Calculated properties

* C8H5ClN2O6 [P-1]: r²SCAN+SOC spin-orbit-induced spin splitting in the valence band 0.00 meV, valence-band spin-splitting coefficient α 0.00 eV Å, spin-orbit-induced spin splitting in the conduction band 0.00 meV, spin-splitting strength α in the conduction band 0.00 eV Å
* MoFe6Al5 [Immm]: r2SCAN average QTAIM charge of Mo 0.01 e, average QTAIM charge of Fe -1.24 e, average QTAIM charge of Al 1.48 e